Computed values

MgGeN2 (R3m), +1.5% biaxial strain in the (0001) plane / r²SCAN / lowest zone-center optical phonon frequency (negative if imaginary) 157.0 1/cm
Ti$_4$C$_3$N (Pm$\bar{3}$m) / GFN1-xTB (tight binding) / lowest zone-center optical phonon frequency (negative if imaginary) 225.2 1/cm
Pb$_2$ZrSnO$_6$ (I4/m) / SevenNet-0 (machine-learned potential) / lowest zone-center optical phonon frequency (negative if imaginary) -84.03 1/cm
Ti2N2ClBr (Pmm2), +1.5% biaxial strain in the (001) plane, other dimensions held / LDA / lowest zone-center optical phonon frequency (negative if imaginary) 79.66 1/cm
cubic SrTiO3 (Pm-3m), +2% uniaxial strain along [110] / r2SCAN+rVV10 / lowest zone-center optical phonon frequency (negative if imaginary) -132.1 1/cm
KO$_3$Br (R3m) / GGA-PBEsol / lowest zone-center optical phonon frequency (negative if imaginary) 96.31 1/cm / direction-averaged optical dielectric constant 3.056 / direction-averaged n(0) 1.748 / n$_e$ − n$_o$ -0.145; vs lab value: refractive index = 1.599 (trigonal, at 589 nm, along c)
copper(II) telluride, two-dimensional structure, +3% biaxial strain in its plane / GGA-PBE / lowest zone-center optical phonon frequency (negative if imaginary) 70.52 1/cm
rhombohedral Li2TiWF12 (R-3m, No. 166) / PET-MAD-S 1.6+D3(BJ) (machine-learned potential) / lowest zone-center optical phonon frequency (negative if imaginary) -49.30 1/cm